DFT results

B6 O18 Rh1 Sr6 Y1 [R-3] was studied in r²SCAN, where its electrons per atom (filled shells, Y 4d) equals 1.1, its band centre from the valence band top (filled shells, Y 4d) equals -4.07 eV, its electrons per atom (filled shells, Rh 4d) equals 7.3, its band centre from the valence band top (filled shells, Rh 4d) equals -1.75 eV, its electrons per atom (filled shells, B 2p) equals 1.0 and its band centre from the valence band top (filled shells, B 2p) equals -5.03 eV.